DFT results

We ran LDA on a parallel bilayer of WSi2N4 sliding from AbBcBbA BcCaCcB to AbBcBbA CaAbAaC stacking (under a normal load of 1 GPa, stacking sequence read from the bottom, uppercase = anion) (remark: not checked against measurements) and found that its 2D elastic constant C11 of one layer is 579.2 N/m and its 2D elastic constant C12 of one layer is 169.4 N/m. We ran LDA on anti-aligned bilayer GeI2 under interlayer sliding (initial stacking AbC AcB, final stacking AbC BaC) (bottom-up stacking notation, uppercase anions) (remark: not checked against measurements) and found that its 2D elastic constant C11 of one layer is 28.2 N/m and its 2D elastic constant C12 of one layer is 7.1 N/m.